Calculated properties

With r²SCAN+rVV10, we obtain for C19H18O2 in Cc a cell volume per atom of 8.9 A^3/atom.